According to DFT (r2SCAN), K2HgSnTe4 (I-42m) has a formation enthalpy of -0.70 eV atom⁻¹.